| formula | functional | remark | log10 of the backward rate constant in s⁻¹ (300 °C, per site at unit coverages) |
|---|---|---|---|
| loss of one F atom from adsorbed MoOF3 to the Mo(111) surface, leaving MoOF2* and F* | harmonic transition-state theory on optB88-vdW//rev-vdW-DF2 | the same calculation in rev-vdW-DF2 missed its lab check on barriers; no saddle was found on the path | 8.1 |